Compound	Symmetry	System	Theory	Remark	Surface energy per unit area [J/m²]
V2WFe	Fm-3m	(110) surface, 8.3 Å film	HSE06	doubtful: it includes the strain energy of another functional's geometry	3.42